## ZnAlON [Pmn2_1]
r²SCAN+rVV10 results
E_f: -1.73 eV/atom

## BaNiIr2 [R3m]
r2SCAN meta-GGA results
E_f: -0.21 eV/atom

## ordered Ba0.125Sr0.875CuF4 [I422]
r²SCAN+U results
E_f: -3.07 eV/atom

## In2Ta2NbSe6 [R32]
r²SCAN+rVV10 results
E_f: -0.82 eV/atom

## ZnFeSi2O6 [C2/c]
r²SCAN+U+rVV10 results
E_f: -2.50 eV/atom

## spinel Ni2GeO4
r²SCANh results
E_f: -1.70 eV/atom

## Hf2TiC2 [C2/m]
r2SCAN meta-GGA results
E_f: -0.87 eV/atom

## MoRu3P2 [Pmn2_1]
r2SCAN meta-GGA results
E_f: -0.55 eV/atom

## ZnBeO2 [Pna2_1]
r2SCAN meta-GGA results
E_f: -2.28 eV/atom

## ZnAlAsSe [Pmn21]
r2SCAN meta-GGA results
E_f: -0.74 eV/atom

## Ca7GeRu16O48 [P31m]
r2SCAN meta-GGA results
E_f: -1.58 eV/atom

## BiSbS3 [Pnma]
r²SCAN+rVV10 results
E_f: -0.39 eV/atom

## bismuthinite (Bi2S3)
r²SCAN+rVV10 results
E_f: -0.45 eV/atom
measured: formation enthalpy -143.1 kJ/mol (bismuthinite)

## CrTaO4 [Cmmm]
r²SCAN+U results
E_f: -2.85 eV/atom

## Rb2InGe4As7 [Cm]
r2SCAN meta-GGA results
E_f: -0.30 eV/atom

## Ag8Nb(BC4N4)7(CN)4 [R3]
r2SCAN meta-GGA results
E_f: 0.34 eV/atom

## CaPbAl4O8 [Imm2]
r²SCAN+rVV10 results
E_f: -3.04 eV/atom

## Mg16Co15PtGe16 [I-42m]
r2SCAN meta-GGA results
E_f: -0.23 eV/atom

## CrTiN2 [R-3m]
r²SCAN+rVV10 results
E_f: -1.45 eV/atom

## ordered Mg0.25Cd0.75Te [I-42m]
r²SCAN+rVV10 results
E_f: -0.64 eV/atom

## CuMgInTe3 [Cm]
r²SCAN+rVV10 results
E_f: -0.54 eV/atom

## GeS2F12 [Pnnm]
r²SCAN+rVV10 results
E_f: -2.10 eV/atom

## LaMg6Zn4 [P-6m2]
r2SCAN meta-GGA results
E_f: -0.19 eV/atom

## ZrOTe [P4/nmm]
r2SCAN meta-GGA results
E_f: -2.37 eV/atom

## anti-CdCl2-type Y2C, nonmagnetic calculation
r2SCAN meta-GGA results
E_f: -0.41 eV/atom

## OsSn [P2_13]
r2SCAN meta-GGA results
E_f: 0.46 eV/atom

## V2SiO4 [Pnma]
r²SCAN+U results
E_f: -2.58 eV/atom

## KTa(PO4)2 [C2/m]
r²SCAN+rVV10 results
E_f: -2.69 eV/atom

## Tb3Cu20Sb11 [F-43m]
r2SCAN meta-GGA results
E_f: -0.19 eV/atom

## NiMo2S4 [P-3m1]
r²SCAN+rVV10 results
E_f: -0.66 eV/atom

## TlHoTe2 [R-3m]
r²SCAN+rVV10 results
E_f: -1.23 eV/atom

## Cu4GaP10 [R3m]
r2SCAN meta-GGA results
E_f: -0.15 eV/atom